Crystal  Space group  System  Theory  Distance between the film's outermost nuclei other than H [Å]  Shortest distance between two atoms other than H [Å]
rhombohedral Si3 Sn1(11-20)  No. 160  10.2 Å film, hydrogen-capped  PBE  8.456  2.363
open-framework Si (Si24)  No. 63  (001) surface, 19.1 Å film, hydrogen-capped  PBE  16.71  2.349
SnGe  P-6m2  (0001) surface, 7.0 Å film, hydrogen-capped  LDA  4.137  2.446
monoclinic Ge3 Si1 Sn2(010)  No. 8  8.5 Å film, hydrogen-capped  PBE  6.455  2.412
orthorhombic Ge1 Si1(010)  No. 25  21.8 Å film, hydrogen-capped  PBE  19.83  2.361
cubic diamond (C)  -  (110) surface, 13.8 Å film, hydrogen-capped  r2SCAN  12.54  1.521
4H-Ge(0001)  No. 194  13.3 Å film, hydrogen-capped  PBE  10.70  2.477
rhombohedral Ge3 Sn1(11-20)  No. 160  4.2 Å film, hydrogen-capped  PBE  2.174  2.463
orthorhombic C3 Ge2 Sn1(010)  No. 44  15.0 Å film, hydrogen-capped  PBEsol  13.46  1.957
SnGe4Si  P3m1  (11-20) surface, 4.1 Å film, hydrogen-capped  PBEsol  2.211  2.389
trigonal Ge2 Si1 Sn1(11-20)  No. 156  4.1 Å film, hydrogen-capped  PBEsol  2.096  2.394
SiSn  R-3m  (11-20) surface, 6.4 Å film, hydrogen-capped  PBE  4.610  2.393
rhombohedral Ge3 Si1(11-20)  No. 160  11.8 Å film, hydrogen-capped  LDA  9.866  2.372
2H-SiC(10-10)  No. 186  8.0 Å film, hydrogen-capped  r2SCAN  6.165  1.869
SnSi5  I-4m2  (100) surface, 5.9 Å film, hydrogen-capped  PBEsol  4.090  2.340
Si2GeSn  P3m1  (11-20) surface, 6.2 Å film, hydrogen-capped  PBE  4.242  2.419
tetragonal Ge1 Si5(100)  No. 119  7.8 Å film, hydrogen-capped  PBEsol  5.810  2.346
α-Sn  Fd-3m  (111) surface, 18.8 Å film, hydrogen-capped  PBEsol  15.91  2.813
monoclinic Ge2 Si3(001)  No. 12  5.3 Å film, hydrogen-capped  PBEsol  4.443  2.331
GeSi3  Fmm2  (100) surface, 9.7 Å film, hydrogen-capped  PBEsol  7.777  2.337
orthorhombic Ge1 Si2(010)  No. 44  17.7 Å film, hydrogen-capped  PBE  15.66  2.362
Si5C  I-4m2  (100) surface, 7.1 Å film, hydrogen-capped  PBEsol  5.618  1.904
monoclinic Ge1 Si3 Sn2(010)  No. 8  6.2 Å film, hydrogen-capped  PBE  4.347  2.362
monoclinic Ge4 Si1(100)  No. 12  17.4 Å film, hydrogen-capped  PBE  16.21  2.419